Task: estimate the rev-vdW-DF2 result for the reaction CH3OH* → CH2OH* + H* on Ir(211) precovered with 1.6 hfac per nm² (1.82 nm² cell, hfac: hexafluoroacetylacetonate).
Answer: d$_{TS}$(C-H), breaking bond 1.43 Å, TS imaginary mode frequency with a frozen slab (absolute value) 734 cm⁻¹, net Bader charge of the adsorbate at the transition state 0.15 e and zero-point vibrational energy correction to the forward reaction barrier -0.15 eV

Task: estimate the rev-vdW-DF2 result for the reaction Ni(CH2CHCH2)2* → Ni(CH2CHCH2)(CH2CCH2)* + H* on Si-terminated NiSi2(111) precovered with 5.2 CH3 per nm² (1.15 nm² cell) (remark: the surface itself rearranges).
Answer: d$_{TS}$(C-H), breaking bond 1.54 Å, TS imaginary mode frequency with a frozen slab (absolute value) 1146 cm⁻¹, net Bader charge of the adsorbate at the transition state -1.86 e and zero-point vibrational energy correction to the forward reaction barrier -0.17 eV